When a Mo atom (in C8H19MoN2S; bonded to 2 N and S, and to O of the surface) of the adsorbed product of the step O-Mo(NtBu)2(NMe2)* + H2S → O-Mo(NtBu)2(SH)* + HNMe2 (earlier: Mo(NtBu)2(NMe2)2 binds at O-H and loses NMe2 as HNMe2) on low-cristobalite SiO2 (101) facet terminated by single silanols at 4.9/nm² (θ = 0.61 nm⁻²) is calculated with r²SCAN ΔSCF on r²SCAN+rVV10 geometries (remark: its lab check passed, but had no case like this; its calibration, in a metal, may not carry over; the product may have lower forms; less sure for a transition metal in a compound), the Mo 3d5/2 binding energy (referenced to the vacuum level of the adsorbate-free surface, calibrated to one measured line) is 236.26 eV.
We ran DD-RSH-CAM on a Co interstitial in magnesium aluminate spinel (space group Fd-3m, no. 227) (remark: a lower state may be missing; this method missed its lab check on levels) and found that its 0–0 transition energy for hole capture starting from charge state +1 is 6.36 eV, its reorganization energy for hole capture by the q = +1 defect is 1.39 eV, its mean phonon energy ħω for hole capture at q = +1 is 86 meV, its lower limit on the Huang–Rhys factor for hole capture by a center of charge +1 is 16.1, its ΔEb (classical, nonradiative hole capture, q = +1) is 4.44 eV and its peak photon energy emitted if hole capture by the +1 charge state is radiative is 4.97 eV.
We ran RPBE//rev-vdW-DF2 on the reaction Ru(EtCp)(dmpd)* + O* → Ru(CH3C(CH2)CHC(CH2)CH2)(EtCp)* + OH* on Ru(10-15) precovered with 5.9 O per nm² (1.69 nm² cell, dmpd: 2,4-dimethylpentadienyl) (remark: the barrier may be far too high, as the path may not begin at the reactant's lowest pose; the layer rearranges into a higher form than its reference, and a lower one may exist; the search may have missed a lower arrangement of the layer; the clean surface's cell may differ in width) and found that its transition-state destabilization relative to the clean surface, both energies referenced to the gas (positive = less stable) is 2.21 eV.
We ran rev-vdW-DF2 on r²SCAN+rVV10 geometries on the reaction Si-H + HCl → Si-Cl + H2 of one molecule with one Si-H bond in hydrogenated a-Si containing 10 atomic percent hydrogen (represented by H12Si108) (at a representative 1.49 Å bond whose attacked Si binds 2 H and 2 Si and whose leaving H binds 1 Si) (remark: not checked against measurements; a learned potential made the glass; some cells of the glass have a lower form) and found that its initial-state energy (molecule next to the bond) referenced to the free gas and the bare glass is 1.38 eV.